DFT results

Cr4RhIr3 in Pmma was studied in r2SCAN meta-GGA, where its states at Fermi level with spin-orbit coupling equals 0.81 per eV per atom and its cohesive energy with spin-orbit coupling equals 5.00 eV/atom.

PtTeSe in P3m1 was studied in r²SCAN+rVV10, where its states at Fermi level with spin-orbit coupling equals 0.30 per eV per atom.

Within r2SCAN meta-GGA, Hf4AlC2N in P63/mmc is found to have a states at Fermi level with spin-orbit coupling of 0.36 per eV per atom and a cohesive energy with spin-orbit coupling of 7.13 eV/atom.

Within r2SCAN meta-GGA, IrSn4 in Ccce is found to have a states at Fermi level with spin-orbit coupling of 0.35 per eV per atom.

BaPbTc2O8 in C2/m was studied in r2SCAN meta-GGA, where its states at Fermi level with spin-orbit coupling equals 0.36 per eV per atom.

BaAu6Bi2 in Immm was studied in r²SCAN+rVV10, where its states at Fermi level with spin-orbit coupling equals 0.39 per eV per atom.

La2Au4Ge3Bi in P-4m2 was studied in r2SCAN meta-GGA, where its states at Fermi level with spin-orbit coupling equals 0.36 per eV per atom.

Within r2SCAN meta-GGA, Y2IrPt3Al4 in P-4m2 is found to have a states at Fermi level with spin-orbit coupling of 0.53 per eV per atom and a cohesive energy with spin-orbit coupling of 5.60 eV/atom.

Within r2SCAN meta-GGA, Zr6Au5In in Immm is found to have a states at Fermi level with spin-orbit coupling of 0.77 per eV per atom.

Within r2SCAN meta-GGA, Ti6Ir7Al16 in Fm-3m is found to have a states at Fermi level with spin-orbit coupling of 0.60 per eV per atom and a cohesive energy with spin-orbit coupling of 5.32 eV/atom.

UCo4Sn in F-43m was studied in r2SCAN meta-GGA, where its states at Fermi level with spin-orbit coupling equals 1.12 per eV per atom.

Within r2SCAN meta-GGA, BaNiIrGe2 in I-4m2 is found to have a states at Fermi level with spin-orbit coupling of 0.48 per eV per atom.